DFT results

Calculations on Mg and W co-doped wurtzite GaN (12.5% and 4.17% of cation sites, respectively) (cell and ions relaxed to zero stress, single Ga40Mg6W2N48 SQS cell) with r2SCAN+rVV10 yield a cell volume per cation of 23.23 Å^3, an axial ratio of 1.615 and a mean dimensionless internal parameter, u of 0.3790.